Simulation summary

* interstitial O near the interface of amorphous HfO2 on amorphous Al2O3, 3.2 Å into the amorphous HfO2 from interface 2, bonded to 1 Al + 1 Hf + 1 O at charge +2, bonded to 1 Al + 2 Hf at charge -2: r2SCAN (remark: one site in one model; shallow levels aren't counted; its depth differs with its charge) equilibrium charge state for EF = E_VBM of a-HfO2 1 e, equilibrium charge state at EF = EC in a-HfO2 -2 e